Computed values

compound	system	theory	remark	result
bilayer of H-WSeTe (Se-W-Te from the bottom) on H-WSeTe (Te-W-Se from the bottom) in AbA BcB stacking	sites lettered from the bottom, anions in capitals	DFT-LDA	not checked against measurements	interlayer distance between facing atomic planes 2.984 Å; potential step (top vacuum minus bottom vacuum) -92.2 mV; interlayer shear mode of rigid layers 16.4 cm^-1; rigid-layer compressional mode frequency 25.9 cm^-1; energy spacing between the highest and second-highest valence bands at K 98 meV; change in average atomic-site electrostatic potential from the bottom layer to the top layer -90.3 mV
an antiparallel bilayer of MgCl2 in AbC AcB stacking	sites lettered from the bottom, anions in capitals	rev-vdW-DF2	not checked against measurements	interlayer distance between facing atomic planes 3.096 Å; potential step (top vacuum minus bottom vacuum) -9.1 mV; interlayer shear mode of rigid layers 19.6 cm^-1; rigid-layer compressional mode frequency 42.8 cm^-1; change in average atomic-site electrostatic potential from the bottom layer to the top layer -9.0 mV
bilayer GeI2 (antiparallel, AbC AcB stacking)	sites lettered from the bottom, anions in capitals	DFT-LDA	not checked against measurements	interlayer distance between facing atomic planes 3.222 Å; potential step (top vacuum minus bottom vacuum) 11.7 mV; interlayer shear mode of rigid layers 13.6 cm^-1; rigid-layer compressional mode frequency 27.0 cm^-1; change in average atomic-site electrostatic potential from the bottom layer to the top layer 11.8 mV
a bilayer of SnSSe (S-Sn-Se from the bottom) on ZrSe2 in AbC AcB stacking	sites lettered from the bottom, anions in capitals, strained to a common lattice	r2SCAN+rVV10	not checked against measurements	interlayer distance between facing atomic planes 3.054 Å; potential step (top vacuum minus bottom vacuum) 320.3 mV; interlayer shear mode of rigid layers 16.4 cm^-1; rigid-layer compressional mode frequency 30.6 cm^-1; electron transfer between the layers (positive when the upper layer gains electrons) 0.47 ×10¹² cm⁻²
a bilayer of PtSSe (S-Pt-Se from the bottom) on SnS2 in AbC AcB stacking	sites lettered from the bottom, anions in capitals, strained to a common lattice	optB86b-vdW	not checked against measurements; sensitive to the choice of valence shells	interlayer distance between facing atomic planes 2.912 Å
bilayer of GaSe-type Ga2SeTe (Te-Ga-Ga-Se from the bottom) on SnSe2 in AbC AbbA stacking	sites lettered from the bottom, anions in capitals, strained to a common lattice	r2SCAN+rVV10	not checked against measurements; rough, as the gap is nearly or fully closed	interlayer distance between facing atomic planes 3.318 Å; potential step (top vacuum minus bottom vacuum) -165.7 mV; interlayer shear mode of rigid layers 14.4 cm^-1; rigid-layer compressional mode frequency 23.6 cm^-1; electron transfer between the layers (positive when the upper layer gains electrons) -5.34 ×10¹² cm⁻²
bilayer of GaSe-type GaInTe2 (Te-Ga-In-Te from the bottom) in AbbA BccB stacking	sites lettered from the bottom, anions in capitals	r2SCAN+rVV10	-	interlayer distance between facing atomic planes 3.439 Å; interlayer shear mode of rigid layers 12.1 cm^-1; rigid-layer compressional mode frequency 20.1 cm^-1
monolayer MgCl2 on monolayer SnS2 in antiparallel AbC AcB stacking	sites lettered from the bottom, anions in capitals, strained to a common lattice	DFT-LDA	not checked against measurements	interlayer distance between facing atomic planes 2.976 Å; potential step (top vacuum minus bottom vacuum) 124.1 mV; interlayer shear mode of rigid layers 19.3 cm^-1; rigid-layer compressional mode frequency 38.1 cm^-1
PtSSe (Se/Pt/S, bottom to top) atop monolayer PtS2, AbC AcB stacking	sites lettered from the bottom, anions in capitals, strained to a common lattice	r2SCAN+rVV10	not checked against measurements	interlayer distance between facing atomic planes 2.972 Å; potential step (top vacuum minus bottom vacuum) -478.7 mV; interlayer shear mode of rigid layers 18.9 cm^-1; rigid-layer compressional mode frequency 27.7 cm^-1; electron transfer between the layers (positive when the upper layer gains electrons) -8.20 ×10¹² cm⁻²